First-principles data

the reaction MoCp(CO)2(NO)* → Mo(CO)2(NO)* + (Cp)* on Mo(110) precovered with 1.1 (Cp) per nm², 1.75 nm² cell
functional: r2SCAN+rVV10//rev-vdW-DF2
remark: the same calculation in rev-vdW-DF2 missed its lab check on clean surfaces' barriers; it may split as it lands; DFT didn't follow the whole path
intrinsic activation energy of the surface step, from the adsorbed reactant: 2.80 eV

CH₃C(C)O(ads) → CH₃CO(ads) + C(ads) on Ru(0001)
functional: r2SCAN+rVV10//rev-vdW-DF2
remark: the same calculation in rev-vdW-DF2 missed its lab check
intrinsic activation energy of the surface step, from the adsorbed reactant: 0.46 eV